Simulation summary

Task: estimate the r2SCAN result for hollandite Ru6BaO12 (space group P4/n).
Answer: volumetric mass density 6.73 g/cc, decomposition energy (negative if stable) 13 meV/atom, cohesive energy Ec 5.26 eV per atom and density of states at the Fermi energy 0.30 per eV per atom

Task: estimate the r2SCAN+rVV10 result for monoclinic YSbSe4 (space group Pc).
Answer: volumetric mass density 5.56 g/cc, decomposition energy (negative if stable) -5 meV/atom and cohesive energy Ec 4.05 eV per atom

Q: What does r2SCAN give for triclinic ZnGeSiO5 (space group P1)?
A: The volumetric mass density is 4.47 g/cc, the decomposition energy (negative if stable) is 41 meV/atom and the cohesive energy Ec is 5.23 eV per atom.

Q: What does r2SCAN give for rhombohedral Nb3O (space group R-3c)?
A: The volumetric mass density is 8.22 g/cc, the decomposition energy (negative if stable) is 142 meV/atom, the cohesive energy Ec is 6.50 eV per atom and the density of states at the Fermi energy is 0.62 per eV per atom.

Q: What does r2SCAN give for trigonal AgFe2Ge (space group P-3)?
A: The volumetric mass density is 8.49 g/cc, the decomposition energy (negative if stable) is 55 meV/atom, the cohesive energy Ec is 4.01 eV per atom and the density of states at the Fermi energy is 0.49 per eV per atom.

Q: What does r2SCAN+rVV10 give for pilsenite (Bi4Te3)?
A: The volumetric mass density is 8.32 g/cc, the decomposition energy (negative if stable) is -8 meV/atom, the cohesive energy Ec is 2.71 eV per atom and the density of states at the Fermi energy is 0.02 per eV per atom.
In the lab, Bi4Te3 (R-3m) shows a density of 8.45 g/cm³ (pilsenite).

Task: estimate the r2SCAN+U result for NiMoO3 (space group Pm).
Answer: volumetric mass density 6.31 g/cc, decomposition energy (negative if stable) 39 meV/atom and density of states at the Fermi energy 0.06 per eV per atom

Q: What does r2SCAN+rVV10 give for hexagonal Ru3YP4 (space group P-6m2)?
A: The volumetric mass density is 7.17 g/cc, the decomposition energy (negative if stable) is 451 meV/atom, the cohesive energy Ec is 5.35 eV per atom and the density of states at the Fermi energy is 0.41 per eV per atom.

Q: What does r2SCAN+rVV10 give for CrFe3As3 (space group C2/m)?
A: The volumetric mass density is 7.06 g/cc, the cohesive energy Ec is 4.07 eV per atom and the density of states at the Fermi energy is 0.422 per eV per atom.

Task: estimate the r2SCAN result for CaS (space group P63/mmc).
Answer: volumetric mass density 2.57 g/cc and cohesive energy Ec 4.82 eV per atom
In the lab, CaS (Fm-3m) shows a cohesive energy of 925 kJ/mol (heats of formation). In the lab, CaS (oldhamite, Fm-3m) shows a density of 2.58 g/cm³ (298 K).

Task: estimate the r2SCAN result for Ta3Mo3C (space group Cm).
Answer: volumetric mass density 13.27 g/cc, decomposition energy (negative if stable) 63 meV/atom, cohesive energy Ec 7.23 eV per atom and density of states at the Fermi energy 0.46 per eV per atom

Q: What does r2SCAN+rVV10 give for tetragonal Ag5S3 (space group I4/m)?
A: The volumetric mass density is 6.73 g/cc, the decomposition energy (negative if stable) is 10 meV/atom and the cohesive energy Ec is 3.23 eV per atom.

Task: estimate the r2SCAN result for monoclinic Ir2Si3 (space group C2/c).
Answer: volumetric mass density 10.69 g/cc, decomposition energy (negative if stable) 105 meV/atom, cohesive energy Ec 6.23 eV per atom and density of states at the Fermi energy 0.23 per eV per atom

Q: What does r2SCAN give for triclinic InPtSi2 (space group P-1)?
A: The volumetric mass density is 8.13 g/cc, the decomposition energy (negative if stable) is 69 meV/atom, the cohesive energy Ec is 4.68 eV per atom and the density of states at the Fermi energy is 0.29 per eV per atom.

Q: What does r2SCAN+rVV10 give for monoclinic TaAuSe (space group C2/m)?
A: The volumetric mass density is 13.21 g/cc, the decomposition energy (negative if stable) is 60 meV/atom, the cohesive energy Ec is 5.42 eV per atom and the density of states at the Fermi energy is 0.39 per eV per atom.

Q: What does r2SCAN+rVV10 give for lacunar spinel GeV4S8?
A: The volumetric mass density is 3.84 g/cc and the cohesive energy Ec is 4.78 eV per atom.
Experimentally, it has a density of 3.932 g/cm³ (cubic, calculated from X-ray cell).

Q: What does r2SCAN give for rhombohedral W2BeCN2 (space group R3m)?
A: The volumetric mass density is 12.23 g/cc, the cohesive energy Ec is 6.80 eV per atom and the density of states at the Fermi energy is 0.062 per eV per atom.

Task: estimate the r2SCAN+U result for LiFeRh2O5 (space group P21/m).
Answer: volumetric mass density 6.06 g/cc

Q: What does r2SCAN+U give for monoclinic InMnYO5 (space group Cm)?
A: The volumetric mass density is 5.95 g/cc and the decomposition energy (negative if stable) is 100 meV/atom.

Q: What does r2SCAN give for monoclinic ordered BaGe0.5Si0.5P2 (space group P2_1/m)?
A: The volumetric mass density is 4.11 g/cc, the decomposition energy (negative if stable) is 228 meV/atom and the cohesive energy Ec is 3.88 eV per atom.

Q: What does r2SCAN+rVV10 give for trigonal Be4As2S (space group P3m1)?
A: The volumetric mass density is 3.52 g/cc, the decomposition energy (negative if stable) is 70 meV/atom and the cohesive energy Ec is 3.95 eV per atom.

Q: What does r2SCAN give for ScIn3O3 (space group P31m)?
A: The volumetric mass density is 6.13 g/cc, the decomposition energy (negative if stable) is 114 meV/atom, the cohesive energy Ec is 4.75 eV per atom and the density of states at the Fermi energy is 0.17 per eV per atom.

Q: What does r2SCAN give for stishovite (SiO2) (space group P4_2/mnm)?
A: The volumetric mass density is 4.27 g/cc and the cohesive energy Ec is 6.33 eV per atom.
In experiments on it, the density is 4.291 g/cm³ (stishovite, 296 K, X-ray diffraction) and the cohesive energy is 6.252 eV per atom (stishovite, 298 K, enthalpy of atomisation from thermochemical data).

Task: estimate the r2SCAN+rVV10 result for Sn2MoTe5 (space group P3).
Answer: volumetric mass density 6.60 g/cc, decomposition energy (negative if stable) 48 meV/atom, cohesive energy Ec 3.40 eV per atom and density of states at the Fermi energy 0.32 per eV per atom

Q: What does r2SCAN give for trigonal Nb6Ta3LaSr3Te3O36 (space group P-3m1)?
A: The volumetric mass density is 5.67 g/cc, the decomposition energy (negative if stable) is 141 meV/atom and the cohesive energy Ec is 6.01 eV per atom.

Task: estimate the r2SCAN result for CoNi2B2 (space group C2/m).
Answer: volumetric mass density 7.92 g/cc, decomposition energy (negative if stable) 17 meV/atom, cohesive energy Ec 5.55 eV per atom and density of states at the Fermi energy 0.42 per eV per atom

Q: What does r2SCAN give for monoclinic Mo2Nb3C (space group P2_1/m)?
A: The volumetric mass density is 8.74 g/cc, the decomposition energy (negative if stable) is 65 meV/atom, the cohesive energy Ec is 6.65 eV per atom and the density of states at the Fermi energy is 0.47 per eV per atom.

Task: estimate the r2SCAN+U result for monoclinic MoFe2O6 (space group C2/c).
Answer: volumetric mass density 4.25 g/cc

Q: What does r2SCAN+U+rVV10 give for monoclinic RuCrSbO7 (space group P2_1)?
A: The volumetric mass density is 5.94 g/cc, the decomposition energy (negative if stable) is 54 meV/atom and the density of states at the Fermi energy is 0.16 per eV per atom.

Task: estimate the r2SCAN result for orthorhombic FeSe2.
Answer: volumetric mass density 7.19 g/cc, decomposition energy (negative if stable) 21 meV/atom and cohesive energy Ec 3.54 eV per atom
In the lab, FeSe2 (Pnnm) shows a density of 7.134 g/cm³ (ferroselite, 298 K, X-ray cell volume).

Q: What does r2SCAN+U give for monoclinic Fe2O3 (space group C2/c)?
A: The volumetric mass density is 4.85 g/cc and the decomposition energy (negative if stable) is 39 meV/atom.
As measured, Fe2O3 (hematite, R-3c) has a density of 5.2 g/cm³ (298 K).

Task: estimate the r2SCAN result for orthorhombic PtBaS3 (space group Pnma).
Answer: volumetric mass density 6.29 g/cc, decomposition energy (negative if stable) 39 meV/atom and cohesive energy Ec 4.52 eV per atom